[DFT-r2SCAN] BaIr6Al12 (space group R-3m): density of states at the Fermi energy = 0.28 per eV per atom
[r²SCAN+rVV10] BaCu3Te3 (space group P6_3/m): ħω_p = 1.94 eV, r.m.s. Fermi speed = 2.77 ×10⁵ m/s, ρλ = 39.0 ×10⁻¹⁶ Ω m², lowest free-carrier plasma energy = 1.55 eV, ωp,max = 2.55 eV, resistivity scaling figure of merit ρλ for the best axis = 23.0 ×10⁻¹⁶ Ω m²